Simulation summary

## Tl3TaSeS3 in R3m
r2SCAN+rVV10 results
field gradient Vzz (Tl): -12.2 ×10²¹ V/m²
field gradient's asymmetry (Tl): 0.08
field gradient Vzz (Ta): 1.14 ×10²¹ V/m²
field gradient's asymmetry (Ta): 0.00
quadrupole coupling size (Ta): 87.7 MHz
highest NQR line (Ta): 18.8 MHz

## Fe₁₄CoNi in Cmmm, No. 65
r²SCAN results
nearest neighbours (Fe–Co): 2.45 Å
nearest neighbours (Fe–Fe): 2.47 Å
nearest neighbours (Fe–Ni): 2.47 Å

## BaAgZnGe₂ in I-4m2, No. 119
r²SCAN results
resistivity times mean free path along worst axis: 20.5 ×10⁻¹⁶ Ω m²

## La₄Ni₄Bi₃Sb₅ in P-4m2, No. 115
r2SCAN+rVV10 results
resistivity times mean free path along worst axis: 58.0 ×10⁻¹⁶ Ω m²

## NbRhP in Pnma, No. 62
r²SCAN results
interband ε2 (0.5 eV): 42
interband ε2 (0.75 eV): 29
interband ε2 (1 eV): 24
interband ε2 (1.25 eV): 23
interband ε2 (1.5 eV): 25
interband ε2 (2 eV): 25

## LiCe3S6 in Cmc21
r²SCAN results
volume: 23.8 Å³/atom

## Ca₂BN₂Cl in Pnma, No. 62
r²SCAN results
distance to the next valence band: 0.00 eV

## Ca4MnFe3Si10O30 in P1
HSE results
calculated least direct gap: 2.23 eV

## RbBeSnCl₅ in C2/c, No. 15
r2SCAN+rVV10 shifted to the HSE06 gap results
refractive index at 589 nm (at 38° from a): 1.87
refractive index at 589 nm (along b): 1.89
refractive index at 589 nm (at 12° from c): 1.91

## Cu(SCN)2 in P-1
r2SCAN+rVV10 results
shear modulus: 11.3 GPa
Young's modulus: 29.2 GPa
Poisson ratio: 0.29
density: 2.55 g/cm³
hydrostatic bulk modulus: 16.4 GPa
universal anisotropy index: 6.5
lab value: density 2.356 g/cm³

## Y₃Rh₂Zn₉ in Immm, No. 71
r²SCAN results
field gradient Vzz (Rh): 2.76 ×10²¹ V/m²
field gradient's asymmetry (Rh): 0.84

## CaNb2Al4 in I4/mmm
r²SCAN results
resistivity times mean free path along worst axis: 13.7 ×10⁻¹⁶ Ω m²